Simulation summary

GeSO (Cm) was studied in BEEF-vdW, where its ΔH_mix relative to GeS2 (P63mc) and GeO2 (P63mc) equals 91.83 meV atom⁻¹.